First-principles data

With optB88-vdW, we obtain for ordered ScGa0.5Al0.5O3 (space group Cm, monoclinic) (remark: doubtful: it includes the strain energy of another functional's geometry) a formation enthalpy of -3.23 eV atom⁻¹.
With LDA, we obtain for ordered Sc0.8Al0.1In0.1N (space group P2/m, monoclinic) (biaxial ε_∥ = +1.5%, (001) plane) an atomic volume of 11.0 Å³/atom.